Calculated properties

crystal  system  theory  remark  result
gas-phase reaction ReCl5 → ReCl4 + Cl  -  ωB97M(2)//PBE0-D3(BJ)  a ground state's spin is unsure  bond dissociation enthalpy at 298 K 264.6 kJ/mol
gas-phase reaction Fe(C6H6)(chd) → Fe(chd) + C6H6  chd: 1,3-cyclohexadiene  ωB97M(2)//PBE0-D3(BJ)  not checked against measurements; far from the other functionals  bond dissociation enthalpy at 298 K 502.7 kJ/mol
the gas-phase reaction NiBr2 → NiBr + Br  -  ωB97M-V//PBE0-D3(BJ)  -  bond dissociation enthalpy at 298 K 286.6 kJ/mol; Gibbs energy of reaction at 298 K and 1 bar 250 kJ/mol; Gibbs energy of reaction at 500 K and 1 bar 223 kJ/mol; Gibbs energy of reaction at 700 K and 1 bar 196 kJ/mol
gas-phase reaction CuCl(SMe2) → CuCl + Me2S  -  CCSD(T)//PBE0-D3(BJ)  -  bond dissociation enthalpy at 298 K 183.3 kJ/mol
the gas-phase reaction TaF5(NMe3) → TaF5 + NMe3  -  CCSD(T)//PBE0-D3(BJ)  not checked against measurements  bond dissociation enthalpy at 298 K 147.6 kJ/mol
gas-phase reaction Ti(NMe2)3(NEt2) → Ti(NMe2)2(NEt2) + NMe2  -  PBE0-D3(BJ)  not checked against measurements  bond dissociation enthalpy at 298 K 316.4 kJ/mol; reaction entropy at 298 K and 1 bar 188 J/(mol K)
gas-phase reaction GeCl3(Me-amd) → GeCl2(Me-amd) + Cl  Me-amd: N,N'-dimethylacetamidinato  r²SCAN-D4//PBE0-D3(BJ)  -  bond dissociation enthalpy at 298 K 356.5 kJ/mol
gas-phase reaction La(dmap)3 → La(dmap)2 + dmap  dmap: 1-dimethylamino-2-propoxo  ωB97M(2)//PBE0-D3(BJ)  not checked against measurements; the functionals disagree widely  bond dissociation enthalpy at 298 K 518.2 kJ/mol
gas-phase reaction BaF2 → BaF + F  -  ωB97M(2)//PBE0-D3(BJ)  not checked against measurements  bond dissociation enthalpy at 298 K 574.2 kJ/mol
gas-phase reaction Ir(C5Me5)(C2H4)2 → Ir(C2H4)2 + C5Me5  -  r²SCAN-D4//PBE0-D3(BJ)  not checked against measurements  bond dissociation enthalpy at 298 K 330.5 kJ/mol
gas-phase reaction ZnMe(OtBu) → Zn(OtBu) + Me  -  ωB97M-V//PBE0-D3(BJ)  this method missed its lab check  bond dissociation enthalpy at 298 K 319.4 kJ/mol; Gibbs energy of reaction at 298 K and 1 bar 277 kJ/mol; Gibbs energy of reaction at 500 K and 1 bar 246 kJ/mol; Gibbs energy of reaction at 700 K and 1 bar 215 kJ/mol
gas-phase reaction Zr(OMe)4(PMe3) → Zr(OMe)4 + PMe3  -  r²SCAN-D4//PBE0-D3(BJ)  not checked against measurements  bond dissociation enthalpy at 298 K 45.2 kJ/mol
the gas-phase reaction SiMe3(NHSiMe3) → SiMe3 + NHSiMe3  -  CCSD(T)//PBE0-D3(BJ)  not checked against measurements  bond dissociation enthalpy at 298 K 484.1 kJ/mol
gas-phase reaction Si(OMe)3(OiPr) → Si(OMe)3 + OiPr  -  CCSD(T)//PBE0-D3(BJ)  not checked against measurements  bond dissociation enthalpy at 298 K 535.1 kJ/mol
the gas-phase reaction Hf(NHiPr)(NMe2)3 → Hf(NMe2)3 + NHiPr  -  ωB97M-V//PBE0-D3(BJ)  not checked against measurements  bond dissociation enthalpy at 298 K 426.7 kJ/mol; Gibbs energy of reaction at 298 K and 1 bar 368 kJ/mol; Gibbs energy of reaction at 500 K and 1 bar 327 kJ/mol; Gibbs energy of reaction at 700 K and 1 bar 285 kJ/mol
gas-phase reaction Be(NEt2)2 → Be(NEt2) + NEt2  -  PBE0-D3(BJ)  not checked against measurements  bond dissociation enthalpy at 298 K 410.1 kJ/mol; reaction entropy at 298 K and 1 bar 179 J/(mol K)
the gas-phase reaction Zr(NMe2)4(OH2) → Zr(NMe2)4 + H2O  -  ωB97M(2)//PBE0-D3(BJ)  not checked against measurements  bond dissociation enthalpy at 298 K 29.8 kJ/mol
gas-phase reaction Y(EtCp)3 → Y(EtCp)2 + EtCp  -  ωB97M-V//PBE0-D3(BJ)  not checked against measurements  bond dissociation enthalpy at 298 K 403.2 kJ/mol; Gibbs energy of reaction at 298 K and 1 bar 339 kJ/mol; Gibbs energy of reaction at 500 K and 1 bar 294 kJ/mol; Gibbs energy of reaction at 700 K and 1 bar 249 kJ/mol
gas-phase reaction ZrCp2Cl2 → ZrCpCl2 + Cp  -  PBE0-D3(BJ)  not checked against measurements  bond dissociation enthalpy at 298 K 361.1 kJ/mol; reaction entropy at 298 K and 1 bar 223 J/(mol K)
the gas-phase reaction Pb(OiPr)4 → Pb(OiPr)3 + OiPr  -  r²SCAN-D4//PBE0-D3(BJ)  not checked against measurements  bond dissociation enthalpy at 298 K 164.2 kJ/mol
gas-phase reaction Sb(OH)2 → Sb(OH) + OH  -  ωB97M(2)//PBE0-D3(BJ)  not checked against measurements  bond dissociation enthalpy at 298 K 337.4 kJ/mol
gas-phase reaction Pb(NEtMe)2 → Pb(NEtMe) + NEtMe  -  ωB97M(2)//PBE0-D3(BJ)  not checked against measurements  bond dissociation enthalpy at 298 K 197.7 kJ/mol
the gas-phase reaction Mo(CO)5(thf) → Mo(CO)4(thf) + CO  thf: tetrahydrofuran  ωB97M(2)//PBE0-D3(BJ)  this method missed its lab check  bond dissociation enthalpy at 298 K 142.0 kJ/mol
gas-phase reaction Zr(SiMe3)(OMe)3 → Zr(OMe)3 + SiMe3  -  PBE0-D3(BJ)  not checked against measurements  bond dissociation enthalpy at 298 K 234.6 kJ/mol; reaction entropy at 298 K and 1 bar 169 J/(mol K)
gas-phase reaction Pb(OtBu)2 → Pb(OtBu) + OtBu  -  ωB97M(2)//PBE0-D3(BJ)  not checked against measurements  bond dissociation enthalpy at 298 K 284.9 kJ/mol
the gas-phase reaction Cr(CO)5(NCMe) → Cr(CO)4(NCMe) + CO  NCMe: acetonitrile  PBE0-D3(BJ)  this method missed its lab check  bond dissociation enthalpy at 298 K 163.4 kJ/mol; reaction entropy at 298 K and 1 bar 174 J/(mol K)
gas-phase reaction SbH2(OMe) → SbH2 + OMe  -  ωB97M-V//PBE0-D3(BJ)  not checked against measurements  bond dissociation enthalpy at 298 K 262.4 kJ/mol; Gibbs energy of reaction at 298 K and 1 bar 215 kJ/mol; Gibbs energy of reaction at 500 K and 1 bar 183 kJ/mol; Gibbs energy of reaction at 700 K and 1 bar 151 kJ/mol
the gas-phase reaction Rh(allyl)(chd) → Rh(chd) + allyl  chd: 1,3-cyclohexadiene  ωB97M-V//PBE0-D3(BJ)  not checked against measurements; unsure, as CCSD(T) disagrees; a structure keeps a stray imaginary mode  bond dissociation enthalpy at 298 K 335.7 kJ/mol; Gibbs energy of reaction at 298 K and 1 bar 276 kJ/mol; Gibbs energy of reaction at 500 K and 1 bar 234 kJ/mol; Gibbs energy of reaction at 700 K and 1 bar 193 kJ/mol
the gas-phase reaction Ge(NMe2)3(OiPr) → Ge(NMe2)2(OiPr) + NMe2  -  ωB97M-V//PBE0-D3(BJ)  not checked against measurements  bond dissociation enthalpy at 298 K 311.1 kJ/mol; Gibbs energy of reaction at 298 K and 1 bar 248 kJ/mol; Gibbs energy of reaction at 500 K and 1 bar 206 kJ/mol; Gibbs energy of reaction at 700 K and 1 bar 164 kJ/mol
gas-phase reaction Ga(Me-amd)3 → Ga(Me-amd)2 + Me-amd  Me-amd: N,N'-dimethylacetamidinato  ωB97M-V//PBE0-D3(BJ)  not checked against measurements  bond dissociation enthalpy at 298 K 357.1 kJ/mol; Gibbs energy of reaction at 298 K and 1 bar 298 kJ/mol; Gibbs energy of reaction at 500 K and 1 bar 255 kJ/mol; Gibbs energy of reaction at 700 K and 1 bar 211 kJ/mol
gas-phase reaction PdCl2(cod) → PdCl2 + cod  cod: 1,5-cyclooctadiene  r²SCAN-D4//PBE0-D3(BJ)  not checked against measurements; spin-orbit coupling is treated only roughly; the program warned about an electronic state  bond dissociation enthalpy at 298 K 283.6 kJ/mol
gas-phase reaction TeCl(NMe2) → TeCl + NMe2  -  PBE0-D3(BJ)  not checked against measurements; spin-orbit coupling is treated only roughly  bond dissociation enthalpy at 298 K 187.6 kJ/mol; reaction entropy at 298 K and 1 bar 167 J/(mol K)